Relaxed structures from a DFT study of these cases:
- the Si-C pair (Si on Mo's site and interstitial C) in Mo (Im-3m); 108-site supercell
- Si on Mo's site in Mo (Im-3m); 108-site supercell
- interstitial C in Mo (Im-3m); 108-site supercell

They can include metastable forms, forms that only their symmetry keeps from distorting, and reference structures, such as a clean host or a free molecule. Many lattices were held, and may come from another functional. Learned potentials proposed many of the starting structures, and made any amorphous part.

A supercell with Si in place of Mo (107 Mo and 1 Si atoms), relaxed in r2SCAN:
108
Lattice="0 -9.4647 -9.4647 9.4647 -9.4647 0 -9.4647 -9.4647 0" pbc="T T T"
Mo -6.31 -18.929 -9.462
Mo 3.155 -18.929 -9.462
Si -1.577 -23.662 -7.887
Mo 1.54 -23.662 -7.887
Mo -4.733 -20.506 -7.887
Mo -1.577 -20.544 -7.887
Mo 1.579 -20.506 -7.887
Mo 4.732 -20.507 -7.887
Mo -7.886 -17.353 -7.887
Mo -4.733 -17.352 -7.887
Mo -1.577 -17.367 -7.887
Mo 1.578 -17.352 -7.887
Mo 4.731 -17.353 -7.887
Mo 7.887 -17.315 -7.887
Mo -4.747 -14.197 -7.887
Mo -1.577 -14.197 -7.887
Mo 1.592 -14.197 -7.887
Mo 4.77 -14.197 -7.887
Mo -1.577 -11.028 -7.887
Mo 1.578 -11.042 -7.887
Mo 0.004 -22.08 -6.305
Mo 3.153 -22.085 -6.31
Mo -6.31 -18.929 -6.312
Mo -3.155 -18.932 -6.31
Mo 0 -18.932 -6.31
Mo 3.155 -18.929 -6.312
Mo 6.31 -18.927 -6.31
Mo -6.312 -15.774 -6.31
Mo -3.155 -15.775 -6.31
Mo 0 -15.775 -6.31
Mo 3.157 -15.774 -6.31
Mo 6.305 -15.779 -6.305
Mo -3.155 -12.62 -6.31
Mo 0 -12.62 -6.31
Mo 3.157 -12.62 -6.31
Mo 6.305 -12.615 -6.305
Mo 0 -9.463 -6.31
Mo 0.004 -6.314 -6.305
Mo 7.887 -14.197 -4.77
Mo -1.577 -20.506 -4.731
Mo 1.574 -20.51 -4.736
Mo -4.736 -17.356 -4.728
Mo -1.577 -17.352 -4.732
Mo 1.581 -17.356 -4.728
Mo 4.736 -17.348 -4.736
Mo -7.886 -14.197 -4.731
Mo -4.733 -14.197 -4.732
Mo -1.577 -14.197 -4.718
Mo 1.578 -14.197 -4.732
Mo 4.731 -14.197 -4.731
Mo -4.736 -11.038 -4.728
Mo -1.577 -11.042 -4.732
Mo 1.581 -11.038 -4.728
Mo 4.736 -11.046 -4.736
Mo -1.577 -7.888 -4.731
Mo 1.574 -7.884 -4.736
Mo -3.153 -18.929 -3.155
Mo -0.002 -18.929 -3.155
Mo -6.31 -15.772 -3.155
Mo -3.155 -15.774 -3.153
Mo 0 -15.774 -3.153
Mo 3.155 -15.772 -3.155
Mo 6.31 -15.774 -3.157
Mo -6.31 -12.622 -3.155
Mo -3.155 -12.62 -3.153
Mo 0 -12.62 -3.153
Mo 3.155 -12.622 -3.155
Mo 6.31 -12.62 -3.157
Mo 9.464 -12.62 -3.157
Mo -6.31 -9.465 -3.155
Mo -3.153 -9.465 -3.155
Mo -0.002 -9.465 -3.155
Mo 3.155 -9.465 -3.155
Mo 0 -6.309 -3.157
Mo -1.577 -17.353 -1.579
Mo 1.574 -17.348 -1.574
Mo -4.733 -14.197 -1.579
Mo 1.579 -14.197 -1.579
Mo 4.732 -14.197 -1.578
Mo -7.883 -11.038 -1.581
Mo -4.729 -11.046 -1.574
Mo -1.577 -11.041 -1.579
Mo 1.574 -11.046 -1.574
Mo 4.728 -11.038 -1.581
Mo 7.887 -11.042 -1.578
Mo -4.736 -7.891 -1.581
Mo -1.577 -7.887 -1.578
Mo 1.581 -7.891 -1.581
Mo 4.736 -7.884 -1.574
Mo -1.577 -4.732 -1.592
Mo 1.578 -4.732 -1.578
Mo -1.577 -14.197 -1.54
Mo 0.004 -15.779 -0.004
Mo 3.153 -15.774 0
Mo -3.159 -12.615 -0.004
Mo 0.004 -12.615 -0.004
Mo 3.153 -12.62 0
Mo -3.155 -9.467 0
Mo 0 -9.467 0
Mo 6.31 -9.463 0
Mo 9.464 -9.463 0
Mo -3.155 -6.31 0
Mo 0 -6.31 0
Mo 3.157 -6.309 0
Mo 6.305 -6.314 -0.004
Mo -3.155 -3.155 0
Mo 0 -3.155 0
Mo 3.157 -3.155 0

A supercell with Si in place of Mo and interstitial C (1 C, 107 Mo and 1 Si atoms), relaxed in r2SCAN:
109
Lattice="0 -9.4647 -9.4647 9.4647 -9.4647 0 -9.4647 -9.4647 0" pbc="T T T"
Mo -3.12 -25.206 -9.43
Mo -0.035 -25.206 -9.43
C -1.577 -25.08 -7.887
Mo 1.579 -23.639 -7.887
Si -1.577 -23.26 -7.887
Mo -4.74 -20.49 -7.887
Mo -1.577 -20.488 -7.887
Mo 1.585 -20.49 -7.887
Mo 4.729 -20.522 -7.887
Mo 7.887 -17.612 -7.887
Mo -7.891 -17.365 -7.887
Mo -1.577 -17.361 -7.887
Mo 4.736 -17.365 -7.887
Mo -4.737 -17.349 -7.887
Mo 1.583 -17.349 -7.887
Mo -4.745 -14.205 -7.887
Mo -1.577 -14.222 -7.887
Mo 1.59 -14.205 -7.887
Mo 4.731 -14.174 -7.887
Mo -1.577 -11.118 -7.887
Mo 1.581 -11.058 -7.887
Mo -0.035 -25.206 -6.344
Mo 0.02 -22.049 -6.29
Mo -6.309 -18.924 -6.31
Mo -3.158 -18.915 -6.307
Mo 0.003 -18.915 -6.307
Mo 3.154 -18.924 -6.31
Mo -6.325 -15.771 -6.309
Mo -3.16 -15.774 -6.305
Mo 0.005 -15.774 -6.305
Mo 3.17 -15.771 -6.309
Mo 6.344 -15.741 -6.344
Mo -6.308 -12.616 -6.306
Mo -3.157 -12.635 -6.308
Mo 0.002 -12.635 -6.308
Mo 3.153 -12.616 -6.306
Mo 6.29 -12.584 -6.29
Mo -3.174 -9.496 -6.291
Mo 0.019 -9.496 -6.291
Mo -1.577 -20.49 -4.725
Mo 1.582 -20.499 -4.728
Mo -4.738 -17.352 -4.726
Mo 1.583 -17.352 -4.726
Mo -1.577 -17.349 -4.727
Mo 4.738 -17.343 -4.738
Mo -7.886 -14.194 -4.732
Mo -4.735 -14.202 -4.729
Mo -1.577 -14.205 -4.72
Mo 1.58 -14.202 -4.729
Mo 4.732 -14.194 -4.732
Mo 7.887 -14.174 -4.731
Mo -1.577 -11.058 -4.729
Mo -4.74 -11.044 -4.725
Mo 1.585 -11.044 -4.725
Mo 4.728 -11.035 -4.728
Mo -1.577 -7.9 -4.736
Mo 1.571 -7.879 -4.738
Mo -3.155 -18.924 -3.156
Mo 0 -18.924 -3.156
Mo 3.155 -18.922 -3.155
Mo -6.31 -15.768 -3.155
Mo 3.155 -15.768 -3.155
Mo 6.309 -15.771 -3.17
Mo -9.461 -12.616 -3.153
Mo -6.31 -12.615 -3.155
Mo -3.158 -12.616 -3.157
Mo 0.003 -12.616 -3.157
Mo 3.155 -12.615 -3.155
Mo 6.306 -12.616 -3.153
Mo -3.155 -9.46 -3.154
Mo 0 -9.46 -3.154
Mo 3.155 -9.457 -3.155
Mo 0.001 -6.307 -3.17
Mo -3.155 -15.771 -3.14
Mo 0.001 -15.771 -3.14
Mo -1.577 -17.365 -1.574
Mo 1.571 -17.343 -1.571
Mo -4.733 -14.194 -1.578
Mo -1.577 -14.174 -1.579
Mo 1.578 -14.194 -1.578
Mo 4.729 -14.202 -1.58
Mo 7.887 -11.058 -1.581
Mo -7.88 -11.044 -1.585
Mo -4.736 -11.035 -1.582
Mo -1.577 -11.026 -1.585
Mo 1.582 -11.035 -1.582
Mo 4.725 -11.044 -1.585
Mo -4.738 -7.888 -1.583
Mo -1.577 -7.884 -1.583
Mo 1.583 -7.888 -1.583
Mo 4.738 -7.879 -1.571
Mo -1.577 -4.741 -1.59
Mo 1.58 -4.737 -1.58
Mo 3.14 -15.771 -0.001
Mo -6.312 -12.616 -0.003
Mo -3.175 -12.584 -0.02
Mo 0.02 -12.584 -0.02
Mo 3.157 -12.616 -0.003
Mo -9.446 -9.496 -0.019
Mo -6.309 -9.46 0
Mo 3.154 -9.46 0
Mo 6.291 -9.496 -0.019
Mo -3.158 -9.45 -0.003
Mo 0.003 -9.45 -0.003
Mo -3.16 -6.309 -0.005
Mo 0.005 -6.309 -0.005
Mo 3.17 -6.307 -0.001
Mo -3.157 -3.171 -0.002
Mo 0.002 -3.171 -0.002

A supercell with Si in place of Mo and interstitial C (1 C, 107 Mo and 1 Si atoms), relaxed in r2SCAN:
109
Lattice="0 -9.4647 -9.4647 9.4647 -9.4647 0 -9.4647 -9.4647 0" pbc="T T T"
Mo 3.143 -25.239 -9.456
Mo 3.154 -22.08 -9.46
Mo -6.314 -18.934 -9.455
Mo -3.155 -18.941 -9.456
Mo 0.005 -18.931 -9.46
Mo 0.009 -15.774 -9.456
Mo -3.154 -12.611 -9.456
Mo 0.005 -12.615 -9.459
Mo -3.155 -15.775 -9.436
Mo 1.539 -23.656 -7.887
Si -1.497 -23.582 -7.887
Mo -4.725 -20.534 -7.887
Mo -1.572 -20.545 -7.887
Mo 1.584 -20.5 -7.887
Mo 4.733 -20.49 -7.887
Mo -4.742 -17.362 -7.887
Mo -1.571 -17.372 -7.887
Mo 1.594 -17.351 -7.887
Mo -7.915 -17.344 -7.887
Mo 4.742 -17.342 -7.887
Mo 7.846 -17.289 -7.887
C 6.268 -15.816 -7.887
Mo -4.752 -14.191 -7.887
Mo -1.572 -14.191 -7.887
Mo 1.609 -14.196 -7.887
Mo 4.796 -14.238 -7.887
Mo -1.576 -11.011 -7.887
Mo 1.581 -11.039 -7.887
Mo 0.016 -22.068 -6.295
Mo 3.154 -22.08 -6.314
Mo -3.155 -18.941 -6.319
Mo 0.005 -18.931 -6.314
Mo 3.15 -18.934 -6.305
Mo -6.321 -15.775 -6.319
Mo -3.155 -15.775 -6.338
Mo 0.009 -15.774 -6.319
Mo 3.153 -15.773 -6.283
Mo 9.452 -15.764 -6.292
Mo -3.154 -12.611 -6.319
Mo 0.005 -12.615 -6.316
Mo 3.158 -12.618 -6.309
Mo 6.32 -12.633 -6.292
Mo -3.153 -9.466 -6.283
Mo 0.002 -9.461 -6.309
Mo 3.151 -9.469 -6.319
Mo 6.3 -15.785 -5.958
Mo -4.742 -17.362 -4.757
Mo -1.576 -17.356 -4.758
Mo -4.737 -14.195 -4.758
Mo -1.574 -20.503 -4.732
Mo 1.576 -20.508 -4.733
Mo 1.576 -17.357 -4.73
Mo 4.707 -17.378 -4.682
Mo -7.884 -14.194 -4.732
Mo -1.574 -14.194 -4.749
Mo 1.576 -14.192 -4.735
Mo 4.705 -14.17 -4.678
Mo 7.91 -14.174 -4.692
Mo -4.738 -11.044 -4.73
Mo -1.573 -11.043 -4.735
Mo 1.583 -11.036 -4.733
Mo 4.738 -11.043 -4.739
Mo -1.55 -7.914 -4.678
Mo 1.576 -7.882 -4.739
Mo -3.159 -15.779 -3.261
Mo -3.152 -18.94 -3.179
Mo 0.004 -18.936 -3.163
Mo -6.32 -15.772 -3.179
Mo 0.004 -15.775 -3.175
Mo -6.317 -12.615 -3.163
Mo -3.155 -12.616 -3.175
Mo 0.003 -12.616 -3.164
Mo 3.147 -9.473 -3.17
Mo 3.145 -15.772 -3.131
Mo 3.148 -12.615 -3.146
Mo 6.31 -12.616 -3.135
Mo -6.318 -9.473 -3.14
Mo -3.152 -9.475 -3.131
Mo 0.004 -9.471 -3.146
Mo 0.004 -6.31 -3.135
Mo 0.003 -3.152 -3.146
Mo -3.159 -6.314 -3.049
Mo -1.55 -17.379 -1.632
Mo 1.576 -17.347 -1.571
Mo -4.759 -14.17 -1.632
Mo -1.555 -14.174 -1.618
Mo 1.581 -14.194 -1.578
Mo 4.728 -14.195 -1.552
Mo -7.881 -11.036 -1.577
Mo -4.727 -11.043 -1.571
Mo -1.574 -11.039 -1.578
Mo 1.576 -11.043 -1.577
Mo 4.727 -11.044 -1.58
Mo 7.892 -11.043 -1.575
Mo -4.742 -7.897 -1.553
Mo -1.576 -7.891 -1.552
Mo 1.576 -7.892 -1.58
Mo 4.707 -7.913 -1.627
Mo -1.574 -4.729 -1.56
Mo 1.576 -4.728 -1.575
Mo -3.165 -15.785 -0.352
Mo 0.002 -18.926 -0.001
Mo -0.013 -15.764 -0.017
Mo -6.307 -12.618 -0.001
Mo -3.145 -12.633 -0.017
Mo 0.016 -12.604 -0.015
Mo 3.15 -9.469 -0.005
Mo 6.312 -9.466 -0.027
Mo 3.153 -6.308 -0.027

A supercell with Si in place of Mo and interstitial C (1 C, 107 Mo and 1 Si atoms), relaxed in r2SCAN:
109
Lattice="0 -9.4647 -9.4647 9.4647 -9.4647 0 -9.4647 -9.4647 0" pbc="T T T"
Mo 3.153 -22.085 -9.463
Mo -6.306 -18.932 -9.462
Mo 3.151 -18.932 -9.462
Mo -6.312 -15.772 -9.462
Mo 3.157 -15.772 -9.462
Mo -3.158 -12.625 -9.461
Mo 0.003 -12.625 -9.461
Mo 3.157 -12.62 -9.463
Mo -3.159 -18.937 -9.438
Mo 0.004 -18.937 -9.438
Mo -3.16 -15.772 -9.439
Mo 0.005 -15.772 -9.439
Mo 7.887 -17.34 -8.27
Mo 1.536 -23.661 -7.888
Si -1.577 -23.635 -7.899
Mo -1.577 -20.556 -7.878
Mo -4.738 -20.511 -7.882
Mo 1.584 -20.511 -7.882
Mo 4.734 -20.507 -7.887
Mo -7.889 -17.352 -7.915
Mo -4.742 -17.353 -7.878
Mo -1.577 -17.367 -7.859
Mo 1.587 -17.353 -7.878
Mo 4.735 -17.352 -7.915
Mo -4.754 -14.193 -7.879
Mo -1.577 -14.188 -7.877
Mo 1.599 -14.193 -7.879
Mo 4.774 -14.197 -7.888
Mo -1.577 -11.034 -7.913
Mo 1.576 -11.042 -7.887
Mo 0.003 -22.098 -6.299
Mo 3.153 -22.083 -6.309
Mo -3.163 -18.938 -6.311
Mo 0.008 -18.938 -6.311
Mo 3.175 -18.925 -6.313
Mo 6.343 -18.89 -6.308
C 7.887 -17.34 -6.322
Mo -6.336 -15.774 -6.31
Mo -3.164 -15.768 -6.311
Mo 0.009 -15.768 -6.311
Mo 3.181 -15.774 -6.31
Mo 6.348 -15.809 -6.312
Mo 9.426 -15.809 -6.312
Mo -3.153 -12.599 -6.31
Mo -0.002 -12.599 -6.31
Mo 3.156 -12.619 -6.309
Mo 6.307 -12.633 -6.299
Mo 3.135 -9.461 -6.313
Mo -0.033 -9.426 -6.308
Mo -1.577 -17.352 -4.764
Mo -1.577 -20.514 -4.739
Mo 1.579 -20.512 -4.742
Mo -4.745 -17.354 -4.74
Mo 1.59 -17.354 -4.74
Mo 4.739 -17.345 -4.713
Mo -7.889 -14.194 -4.729
Mo -4.738 -14.191 -4.739
Mo -1.577 -14.189 -4.726
Mo 1.583 -14.191 -4.739
Mo 4.734 -14.194 -4.729
Mo 7.887 -14.191 -4.728
Mo -4.735 -11.036 -4.729
Mo -1.577 -11.04 -4.709
Mo 1.58 -11.036 -4.729
Mo 4.731 -11.047 -4.742
Mo 1.571 -7.88 -4.713
Mo -1.577 -7.881 -4.37
Mo -3.157 -18.934 -3.182
Mo 0.002 -18.934 -3.182
Mo 3.153 -18.932 -3.158
Mo -6.307 -15.768 -3.158
Mo -3.158 -15.77 -3.18
Mo 0.003 -15.77 -3.18
Mo 3.152 -15.768 -3.158
Mo -9.461 -12.617 -3.155
Mo -6.309 -12.621 -3.155
Mo -3.158 -12.623 -3.156
Mo 0.003 -12.623 -3.156
Mo 3.154 -12.621 -3.155
Mo 6.306 -12.617 -3.155
Mo 3.157 -9.467 -3.158
Mo 6.282 -15.746 -3.102
Mo -3.179 -9.493 -3.098
Mo 0.025 -9.493 -3.098
Mo 0.027 -6.281 -3.102
Mo -1.577 -17.354 -1.696
Mo 1.581 -17.349 -1.6
Mo -4.74 -14.191 -1.589
Mo -1.577 -14.191 -1.561
Mo 1.585 -14.191 -1.589
Mo 4.723 -14.19 -1.565
Mo -4.736 -11.052 -1.565
Mo 1.582 -11.052 -1.565
Mo 7.887 -11.052 -1.601
Mo -7.875 -11.047 -1.591
Mo -1.577 -11.049 -1.556
Mo 4.72 -11.047 -1.591
Mo -4.742 -7.891 -1.558
Mo 1.587 -7.891 -1.558
Mo 4.728 -7.884 -1.6
Mo -1.577 -4.727 -1.565
Mo 1.587 -4.725 -1.565
Mo -1.577 -7.889 -1.466
Mo -3.182 -15.75 -0.06
Mo 0.027 -15.75 -0.06
Mo -9.437 -9.496 -0.056
Mo 6.282 -9.496 -0.056
Mo -3.161 -12.617 -0.002
Mo 0.006 -12.617 -0.002

A supercell with Si in place of Mo and interstitial C (1 C, 107 Mo and 1 Si atoms), relaxed in r2SCAN:
109
Lattice="0 -9.4647 -9.4647 9.4647 -9.4647 0 -9.4647 -9.4647 0" pbc="T T T"
Mo -3.179 -15.799 -9.417
Mo 0.024 -15.799 -9.417
Mo -3.179 -12.595 -9.417
Mo 0.024 -12.595 -9.417
Si -1.577 -23.662 -7.977
Mo 1.568 -23.662 -7.913
Mo -4.744 -20.495 -7.897
Mo -1.577 -20.516 -7.913
Mo 1.589 -20.495 -7.897
Mo 4.726 -20.5 -7.879
Mo -7.876 -17.363 -7.897
Mo -4.739 -17.358 -7.879
Mo -1.577 -17.367 -7.863
Mo 1.584 -17.358 -7.879
Mo 4.721 -17.363 -7.897
Mo 7.887 -17.343 -7.913
Mo -4.747 -14.197 -7.863
Mo 1.592 -14.197 -7.863
Mo 4.741 -14.197 -7.913
Mo -1.577 -11.028 -7.863
Mo 1.584 -11.036 -7.879
Mo -1.577 -14.197 -7.78
Mo 0.033 -25.272 -6.377
Mo -3.188 -22.052 -6.377
Mo 0.033 -22.052 -6.377
Mo 6.277 -15.807 -6.377
Mo -6.31 -18.929 -6.312
Mo -3.158 -18.925 -6.308
Mo 0.003 -18.925 -6.308
Mo 3.155 -18.929 -6.312
Mo -6.305 -15.778 -6.308
Mo -3.157 -15.776 -6.286
Mo 0.002 -15.776 -6.286
Mo 3.15 -15.778 -6.308
Mo -6.305 -12.616 -6.308
Mo -3.157 -12.618 -6.286
Mo 0.002 -12.618 -6.286
Mo 3.15 -12.616 -6.308
Mo -3.158 -9.469 -6.308
Mo 0.003 -9.469 -6.308
Mo 7.887 -14.197 -5.176
Mo -1.577 -20.5 -4.758
Mo -7.881 -14.197 -4.758
Mo 4.726 -14.197 -4.758
Mo -1.577 -7.894 -4.758
Mo 1.573 -20.512 -4.738
Mo -4.74 -17.36 -4.72
Mo -1.577 -17.358 -4.719
Mo 1.585 -17.36 -4.72
Mo 4.737 -17.347 -4.738
Mo -4.739 -14.197 -4.719
Mo -1.577 -14.197 -4.68
Mo 1.584 -14.197 -4.719
Mo -4.74 -11.034 -4.72
Mo -1.577 -11.036 -4.719
Mo 1.585 -11.034 -4.72
Mo 4.737 -11.047 -4.738
Mo 1.573 -7.883 -4.738
Mo -0.004 -18.947 -3.154
Mo 3.172 -15.77 -3.154
Mo 6.346 -15.739 -3.167
C 7.887 -14.197 -3.219
Mo 6.346 -12.655 -3.167
Mo 9.429 -12.655 -3.167
Mo -6.327 -12.624 -3.154
Mo 3.172 -12.624 -3.154
Mo -6.31 -9.465 -3.156
Mo 3.155 -9.465 -3.156
Mo 6.314 -9.482 -3.154
Mo -3.151 -9.447 -3.154
Mo -0.004 -9.447 -3.154
Mo -0.036 -6.274 -3.167
Mo 3.138 -6.305 -3.154
Mo -3.161 -15.781 -3.148
Mo 0.006 -15.781 -3.148
Mo -3.161 -12.614 -3.148
Mo 0.006 -12.614 -3.148
Mo -1.577 -17.362 -1.583
Mo 1.579 -17.353 -1.578
Mo -4.743 -14.197 -1.583
Mo 1.588 -14.197 -1.583
Mo 4.733 -14.197 -1.555
Mo -7.885 -11.04 -1.583
Mo -4.734 -11.041 -1.578
Mo -1.577 -11.032 -1.583
Mo 1.579 -11.041 -1.578
Mo 4.73 -11.04 -1.583
Mo 7.887 -11.043 -1.555
Mo -4.735 -7.89 -1.583
Mo -1.577 -7.886 -1.555
Mo 1.58 -7.89 -1.583
Mo 4.731 -7.888 -1.578
Mo 1.577 -4.732 -1.555
Mo -1.577 -14.197 -1.537
Mo -1.577 -4.732 -1.246
Mo 0.003 -18.926 -0.003
Mo -3.164 -15.783 -0.02
Mo 0.009 -15.783 -0.02
Mo 3.152 -15.778 -0.003
Mo -6.307 -12.616 -0.003
Mo -3.164 -12.611 -0.02
Mo 0.009 -12.611 -0.02
Mo 3.152 -12.616 -0.003
Mo -6.31 -9.465 0.001
Mo -3.158 -9.468 -0.003
Mo 0.003 -9.468 -0.003
Mo 3.155 -9.465 0.001
Mo 6.306 -9.462 -0.003
Mo 3.158 -6.313 -0.003

A supercell with Si in place of Mo and interstitial C (1 C, 107 Mo and 1 Si atoms), relaxed in r2SCAN:
109
Lattice="0 -9.4647 -9.4647 9.4647 -9.4647 0 -9.4647 -9.4647 0" pbc="T T T"
Mo -6.309 -18.93 -9.459
Mo 0.007 -22.087 -9.443
Mo -3.15 -18.935 -9.439
Mo 6.313 -15.781 -9.443
Mo 3.161 -12.625 -9.439
Mo -3.118 -22.122 -9.079
Mo 1.533 -23.661 -7.888
Mo 1.583 -20.501 -7.89
Mo 4.728 -20.503 -7.911
Mo -7.886 -17.353 -7.888
Mo -1.575 -17.359 -7.889
Mo 1.576 -17.35 -7.889
Mo 4.727 -17.357 -7.89
Mo -4.738 -17.349 -7.889
Mo 7.887 -17.308 -7.888
Mo -4.755 -14.199 -7.911
Mo -1.576 -14.198 -7.916
Mo 1.584 -14.2 -7.889
Mo -1.575 -11.02 -7.911
Mo 1.574 -11.037 -7.889
Si -1.52 -23.719 -7.794
Mo -4.753 -20.486 -7.845
Mo -1.541 -20.492 -7.827
Mo 4.718 -14.234 -7.827
Mo -3.152 -12.622 -6.417
Mo 0.018 -22.069 -6.276
Mo 3.149 -22.085 -6.333
Mo -3.156 -18.925 -6.287
Mo 0.008 -18.919 -6.299
Mo 3.147 -18.921 -6.32
Mo 6.31 -18.923 -6.333
Mo -6.319 -15.782 -6.32
Mo -3.155 -15.781 -6.334
Mo 0.005 -15.78 -6.321
Mo 3.145 -15.782 -6.299
Mo 6.295 -15.793 -6.276
Mo 0.007 -12.619 -6.334
Mo 3.15 -12.618 -6.287
Mo 0.008 -9.455 -6.32
Mo 3.15 -9.46 -6.3
Mo 0.013 -6.322 -6.291
Mo 6.306 -12.616 -6.204
Mo -4.761 -14.224 -4.784
Mo -1.549 -14.226 -4.779
Mo 7.886 -14.196 -4.753
Mo -4.765 -11.009 -4.781
Mo -1.55 -11.013 -4.784
Mo -1.573 -20.499 -4.708
Mo 1.572 -20.507 -4.731
Mo -4.74 -17.358 -4.728
Mo -1.577 -17.355 -4.731
Mo 1.58 -17.354 -4.729
Mo 4.733 -17.346 -4.731
Mo -7.89 -14.199 -4.727
Mo 1.58 -14.197 -4.731
Mo 4.725 -14.202 -4.708
Mo 1.583 -11.035 -4.728
Mo 4.731 -11.041 -4.709
Mo -1.575 -7.884 -4.727
Mo 1.577 -7.886 -4.732
Mo -3.155 -12.62 -3.516
Mo -3.154 -15.774 -3.179
Mo 0.001 -15.776 -3.158
Mo -6.309 -12.623 -3.178
Mo 0 -12.62 -3.179
Mo -6.308 -9.466 -3.151
Mo -3.151 -9.466 -3.178
Mo -0.001 -9.465 -3.155
Mo 0.002 -6.312 -3.153
Mo 3.155 -6.309 -3.155
Mo -3.15 -18.921 -3.146
Mo 0.004 -18.926 -3.148
Mo 3.152 -15.778 -3.148
Mo 3.146 -12.624 -3.146
Mo 6.311 -12.62 -3.131
Mo 3.151 -9.461 -3.148
Mo -3.154 -6.318 -3.145
Mo 0.008 -3.156 -3.145
Mo -1.579 -17.334 -1.58
Mo 1.575 -17.349 -1.574
Mo -4.695 -14.162 -1.568
Mo -1.605 -14.17 -1.558
Mo 1.559 -14.196 -1.58
Mo 4.724 -14.205 -1.578
C -3.158 -12.617 -1.56
Mo -4.692 -11.083 -1.564
Mo -1.612 -11.079 -1.568
Mo -7.864 -11.039 -1.579
Mo 1.554 -11.048 -1.575
Mo 4.721 -11.031 -1.581
Mo 7.895 -11.034 -1.578
Mo -4.735 -7.911 -1.579
Mo -1.58 -7.906 -1.577
Mo 1.58 -7.89 -1.581
Mo 4.739 -7.864 -1.575
Mo -1.572 -4.738 -1.594
Mo 1.596 -4.73 -1.577
Mo 0.003 -18.923 -0.005
Mo 0.002 -15.776 -0.008
Mo 3.149 -15.778 -0.005
Mo 3.145 -12.62 -0.009
Mo 6.31 -12.62 -0.029
Mo 0.003 -9.465 -0.001
Mo 3.152 -9.462 -0.003
Mo 6.31 -9.455 -0.009
Mo -3.155 -6.32 -0.009
Mo 0.004 -6.314 -0.008
Mo 3.155 -6.313 -0.001
Mo 0.01 -3.155 -0.009
